Relaxed structures from a DFT study of the aqueous cleavage of the Si-N bond of Si(NH2)(OH)2-NH2 (a cluster model of silicon nitride) by HF with H3PO4; 3 further explicit waters, its parts already together

They can include metastable forms and fragments. Learned potentials proposed many of the starting structures.

The reactants' complex (1 F, 16 H, 2 N, 9 O, 1 P and 1 Si atoms, singlet), relaxed in B3LYP-D4 in a continuum of water:
30
pbc="F F F"
N 1.955 -0.459 2.311
Si 0.456 -0.911 1.351
O -0.424 0.438 1.317
O 1.145 -1.444 0.001
N -0.484 -2.102 2.121
F 0.157 -1.257 -2.315
O -1.696 1.743 -1.665
P -0.257 2.196 -1.641
O -0.095 3.623 -2.347
O 0.635 1.257 -2.564
O 0.358 2.358 -0.272
O -2.83 -1.971 0.427
O -2.184 -0.747 -1.766
O 2.832 1.678 0.679
H 2.425 0.337 1.808
H 2.641 -1.221 2.391
H -0.135 1.22 0.756
H 0.731 -1.405 -0.916
H -0.14 -3.063 2.128
H -0.912 -1.882 3.022
H -2.059 -2.072 1.04
H 1.749 -0.142 3.267
H -0.49 3.677 -3.235
H 0.459 0.268 -2.48
H -3.498 -1.487 0.939
H -2.436 -1.175 -0.875
H -2.067 0.274 -1.659
H -1.231 -1.065 -2.017
H 3.401 1.366 -0.041
H 1.996 1.97 0.237

The products' complex (1 F, 16 H, 2 N, 9 O, 1 P and 1 Si atoms, singlet), relaxed in B3LYP-D4 in a continuum of water:
30
pbc="F F F"
N -0.31 1.118 0.59
Si -0.406 0.913 -1.351
O 0.593 2.268 -1.404
O 0.327 -0.58 -1.298
N -3.37 -1.089 0.254
F -0.512 0.861 -3.045
O 2.453 0.291 1.187
P 3.436 0.6 0.08
O 3.151 2.088 -0.458
O 4.896 0.498 0.36
O 3.11 -0.357 -1.177
O -1.508 -1.51 2.281
O 0.895 -1.854 1.055
O -2.071 1.03 -1.178
H -0.905 0.466 1.11
H -0.595 2.059 0.873
H 0.755 2.595 -2.302
H -2.709 -1.322 1.039
H -3.469 -1.898 -0.369
H -2.982 -0.284 -0.282
H -1.688 -2.177 2.96
H -4.291 -0.843 0.633
H -0.615 -1.73 1.915
H 0.656 0.971 0.934
H 0.396 -1.081 -0.449
H 2.213 2.228 -0.754
H 1.371 -2.692 0.957
H 1.585 -1.147 1.195
H -2.55 1.058 -2.02
H 2.142 -0.48 -1.336

An intermediate (1 F, 16 H, 2 N, 9 O, 1 P and 1 Si atoms, singlet), relaxed in B3LYP-D4 in a continuum of water:
30
pbc="F F F"
N 1.037 -2.013 -1.305
Si -0.404 -0.786 -1.665
O 0.487 0.542 -1.258
O -1.351 -1.628 -0.631
N -1.845 0.422 -2.163
F -0.371 -1.274 -3.225
O -0.704 3.13 2.77
P -0.095 2.106 1.873
O 1.5 2.265 1.968
O -0.462 0.651 2.092
O -0.461 2.501 0.358
O 2.671 0.465 0.319
O -2.805 -0.137 1.026
O 1.249 -1.385 1.625
H 1.904 -1.807 -1.812
H 1.255 -2.007 -0.296
H 1.372 0.461 -0.819
H 1.508 -1.794 2.464
H -1.549 1.115 -2.859
H -2.21 0.951 -1.363
H 2.008 1.651 1.373
H -2.643 -0.079 -2.568
H 0.6 -0.666 1.856
H 0.777 -2.975 -1.545
H 2.399 -0.329 0.846
H -2.015 -1.14 -0.071
H -1.988 0.174 1.504
H -3.329 -0.613 1.687
H 3.614 0.373 0.119
H -0.15 1.825 -0.299

An intermediate (1 F, 16 H, 2 N, 9 O, 1 P and 1 Si atoms, singlet), relaxed in B3LYP-D4 in a continuum of water:
30
pbc="F F F"
N 0.683 -1.919 -2.143
Si 1.123 -0.26 -1.256
O 1.419 -1.125 0.112
O 2.248 -0.008 -2.44
N 1.517 1.438 -0.376
F -4.708 2.542 -1.141
O -2.426 -0.639 -0.313
P -1.712 0.719 -0.724
O -1.258 1.483 0.491
O -2.629 1.427 -1.688
O -0.434 0.273 -1.564
O -0.634 0.362 2.833
O -0.967 -1.999 1.412
O 2.043 0.073 2.416
H 0.381 -1.771 -3.112
H -0.08 -2.412 -1.669
H 1.721 -0.674 0.949
H 2.793 0.791 -2.424
H 1.564 2.222 -1.037
H 2.389 1.449 0.161
H 0.742 1.661 0.269
H 1.477 -2.566 -2.177
H -3.839 2.072 -1.344
H -0.102 -1.922 0.957
H -0.923 0.837 2.007
H -1.099 0.78 3.572
H -0.912 -1.304 2.106
H -1.912 -1.196 0.356
H 1.111 0.218 2.715
H 2.423 -0.551 3.052

An intermediate (1 F, 16 H, 2 N, 9 O, 1 P and 1 Si atoms, singlet), relaxed in B3LYP-D4 in a continuum of water:
30
pbc="F F F"
N -0.342 1.8 0.947
Si -0.095 -0.088 1.36
O -1.848 -0.171 1.489
O 0.172 -1.771 1.692
N 1.821 0.181 1.128
F 0.105 0.348 2.996
O -2.539 -0.395 -0.944
P -1.103 -0.684 -1.541
O -1.028 -2.222 -1.879
O -0.862 0.09 -2.789
O -0.099 -0.398 -0.402
O 1.363 1.558 -3.23
O -0.984 -3.678 0.261
O 1.956 2.44 -0.732
H -0.362 2.365 1.8
H 0.389 2.196 0.333
H -2.464 -0.308 0.074
H 0.286 -1.965 2.632
H 2.24 -0.673 0.75
H 2.286 0.366 2.021
H 2.073 0.947 0.483
H -1.238 1.958 0.477
H -1.055 -2.834 -1.064
H -2.146 -0.923 2.02
H 0.541 1.022 -3.084
H 1.098 2.264 -3.839
H -0.576 -2.997 0.872
H -1.872 -3.843 0.612
H 2.507 3.235 -0.771
H 1.778 2.179 -1.672

The reactants' complex (1 F, 16 H, 2 N, 9 O, 1 P and 1 Si atoms, singlet), relaxed in B3LYP-D4 in a continuum of water:
30
pbc="F F F"
N 0.68 -1.841 -1.705
Si -0.207 -0.437 -1.337
O -0.888 -0.699 0.11
O 0.644 0.913 -1.554
N -1.612 -0.103 -2.453
F 2.962 1.036 -0.354
O 2.503 -2.298 0.41
P 2.106 -1.59 1.783
O 2.926 -2.159 2.88
O 0.571 -1.943 2.039
O 2.186 -0.071 1.571
O 0.421 1.789 2.573
O -2.748 2.113 -1.189
O -1.917 1.331 1.364
H 1.251 -1.834 -2.552
H 0.207 -2.743 -1.623
H -1.363 0.047 0.601
H 1.544 1.016 -1.145
H -2.278 -0.885 -2.514
H -1.324 0.12 -3.415
H 2.65 0.504 0.535
H 1.9 -2.106 -0.364
H -2.147 0.732 -2.085
H -0.043 -1.519 1.383
H 0.84 2.641 2.379
H 1.052 1.109 2.233
H -3.714 2.187 -1.223
H -2.534 1.96 -0.241
H -1.084 1.589 1.851
H -2.584 1.142 2.043
